Calculated properties

| Crystal | Space group | Case | Method | Remark | Substitution energy [eV] |
|---|---|---|---|---|---|
| GeSb2Se4 | - | Cl incorporated on the Se sublattice (next to 3 Ge) in a sheet, 1 in 16 | r2SCAN meta-GGA | doubtful: it includes the strain energy of another functional's geometry | -0.30 |
| brunogeierite (GeFe2O4) | - | Ag incorporated on the Ge sublattice, 1 in 4 | DFT-LDA | doubtful: it includes the strain energy of another functional's geometry | 2.86 |
| B1 AgBr | - | Te incorporated on the Br sublattice, 1 in 16 | DFT (PBEsol) | - | 1.17 |
| pyrite CuS2 | - | Mn incorporated on the Cu sublattice, 1 in 8 | DFT-LDA | doubtful: it includes the strain energy of another functional's geometry | -1.25 |
| KAlSiO4 | P31c | Ge substituting for Si, 1 in 6 | DFT (PBEsol) | - | 3.69 |
| GaS | R-3m | In incorporated on the Ga sublattice, 1 in 14 | PET-OMat-S (machine-learned potential) | doubtful: it includes the strain energy of another functional's geometry | 0.35 |
| LuNaS2 | R-3m | N incorporated on the S sublattice, 1 in 14 | WC | doubtful: it includes the strain energy of another functional's geometry | 3.03 |
| M'-TaYO4 | - | La incorporated on the Y sublattice, 1 in 4 | DFT (PBEsol) | - | 0.42 |
| Cd3SSeTe | P3m1 | Ga incorporated on the Cd sublattice (site 6 of 6), 1 in 18 | PET-OMat-S (machine-learned potential) | - | 0.74 |
| GaAlIn2P2As2 | Fmm2 | Sn incorporated on the Al sublattice, 1 in 4 | PET-OMat-S (machine-learned potential) | - | 1.19 |
| SnGe2SeTe2 | P3m1 | As incorporated on the Se sublattice, 1 in 4 | DFT-LDA | doubtful: it includes the strain energy of another functional's geometry | 0.72 |
| YLa5O9 | R3 | P incorporated on the O sublattice (site 2 of 5), 1 in 18 | DFT (PBEsol) | doubtful: it includes the strain energy of another functional's geometry | 8.13 |
| Y2PF3 | Cmmm | Si incorporated on the P sublattice, 1 in 4 | optB88-vdW | doubtful: it includes the strain energy of another functional's geometry | 2.50 |
| ordered Ge0.5Si2.5N4 | R-3m | In incorporated on the Si sublattice (4-fold site), 1 in 20 | SevenNet-0 (machine-learned potential) | - | 3.93 |
| TiSn3S4Se4 | Cm | F substituting for S (site 2 of 3), 1 in 8 | r2SCAN meta-GGA | - | -2.88 |
| FeB-type TiSi | Pnma | Sn incorporated on the Si sublattice, 1 in 16 | r2SCAN meta-GGA | - | 1.98 |
| IrRu | R-3m | Fe substituting for Ru, 1 in 16 | SevenNet-l3i5 (machine-learned potential) | - | 0.16 |
| FeNi4 | C2/m | Co substituting for Ni, 1 in 24 | DFT (PBE) | - | 0.05 |
| ordered TiSi0.75Ge0.25 | Fmmm | Sc incorporated on the Ti sublattice (site 2 of 2), 1 in 16 | PET-MAD-S 1.6 (machine-learned potential) | - | 0.17 |
| ordered Ge0.1Si0.9 | Cm | P incorporated on the Si sublattice (site 6 of 9), 1 in 27 | DFT (PBEsol) | doubtful: it includes the strain energy of another functional's geometry | 0.13 |
| MoB4 | Immm | Zn incorporated on the B sublattice, 1 in 20 | r2SCAN meta-GGA | doubtful: it includes the strain energy of another functional's geometry | 2.06 |
| ordered Sn0.5Ge0.5C | P3m1 | Al incorporated on the Ge sublattice (site 2 of 2), 1 in 8 | MACE-MPA-0 (machine-learned potential) | - | -0.69 |
| AlB2-type ZrB2 | P6/mmm | C incorporated on the B sublattice, 1 in 16 | r2SCAN meta-GGA | - | 1.94 |
| GeSe2 | - | In incorporated on the Ge sublattice in a sheet, 1 in 12 | DFT (PBEsol) | - | -0.11 |